Task: estimate the HISS+SOC result for the rhombohedral ZnPbF6(11-20) surface (R-3) (film 13.1 angstroms in thickness).
Answer: computed band-gap energy 4.98 eV

Task: estimate the DFT (r2SCAN) result for monoclinic InSbTe4 (C2/m).
Answer: computed band-gap energy 0.00 eV